Simulation summary

We ran r2SCAN on a hexagonal niobium disilicide(0001) slab and found that its work function is 4.03 eV. When NbSi2 (P6222) is measured, the work function is 4.34 eV. We ran r2SCAN+rVV10 on a La2NI2(0001) slab (#166) and found that its work function is 4.55 eV. We ran r2SCAN on an IrHf3N(130) slab (#63) and found that its work function is 4.01 eV. When the (20-21) surface of Lu (P63/mmc) is calculated with r2SCAN+rVV10, the work function is 3.48 eV. Measurements on Lu (hcp, P63/mmc) find a work function of 3.3 eV. When a L12 Ir3Zr(221) slab is calculated with r2SCAN, the work function is 4.47 eV. When a Rh5Ac7(101) slab (#12) is calculated with r2SCAN, the work function is 2.55 eV. We ran r2SCAN+rVV10 on a Zr3Ge(201) slab (#86) and found that its work function is 3.55 eV. When the (012) surface of NbNiGe (Pnma) (no spin) is calculated with r2SCAN, the work function is 4.40 eV. We ran PBEsol on a GaCu2Ba(11-26) slab (#166) and found that its work function is 3.03 eV. We ran r2SCAN on a GaMn5(041) slab (#65) and found that its work function is 3.82 eV. We ran r2SCAN on a TlPd5As(113) slab (#123) and found that its work function is 4.60 eV. We ran r2SCAN on the (110) surface of Nd11Ir4Tl9 (Cmmm) and found that its work function is 3.08 eV. When a manganese disilicide(101) slab (#123) is calculated with r2SCAN, the work function is 4.35 eV. We ran r2SCAN on a Tl3Pu2(105) slab (#139) and found that its work function is 3.49 eV. We ran r2SCAN on a SnCu2Se2S(010) slab (#36) and found that its work function is 5.10 eV. We ran r2SCAN on the (210) surface of CaPdSb (Pnma) and found that its work function is 4.04 eV. We ran r2SCAN+rVV10 on an IrNb3(321) slab (#223) and found that its work function is 3.96 eV. When an Ir3Ge7-type trimolybdenum heptaantimonide(411) slab is calculated with r2SCAN, the work function is 4.55 eV. We ran r2SCAN on the (101) surface of Nb5ZnSb2 (I4/mcm) and found that its work function is 3.90 eV. We ran r2SCAN on an Al2GdGe2(0001) slab (#164) and found that its work function is 4.14 eV. We ran r2SCAN on a Co4Fe5Ge(20-1) slab (#12) and found that its work function is 4.35 eV. We ran r2SCAN on a CdRh3Hf2(110) slab (#123) and found that its work function is 4.40 eV. We ran r2SCAN on the (20-1) facet of brezinaite (Cr3S4) and found that its work function is 4.73 eV. We ran r2SCAN on an Au2AgPd8(51-1) slab (#12) and found that its work function is 5.19 eV. When an Al4Mo2Tb(321) slab (#139) is calculated with r2SCAN, the work function is 3.94 eV. We ran r2SCAN on an Al12TiMg16(100) slab (#217) and found that its work function is 3.95 eV. We ran r2SCAN on a Sc2LaSi4(100) slab (#71) and found that its work function is 3.73 eV. We ran r2SCAN+rVV10 on a Bi2Ag2Ca(102) slab (#129) and found that its work function is 3.91 eV. When a TaTiSi(011) slab (#70) is calculated with r2SCAN, the work function is 3.74 eV. When a PdNi2(011) slab (#71) is calculated with r2SCAN, the work function is 4.48 eV. We ran r2SCAN on an Al9Pd2Sr(112) slab (#141) and found that its work function is 4.01 eV. We ran r2SCAN on a Be12Mo(110) slab (#139) and found that its work function is 4.90 eV.